oxygen vacancy near the SiO2/Si(111) interface (2.5 Å from interface 2 in a-SiO2, coordinated by 2 Si) was studied in DFT (r2SCAN) (remark: one site in one model; one charge is only metastable; the same calculation in HSE06 missed its lab check), where its transition level above valence band of Si (+2/0) equals -1.13 eV.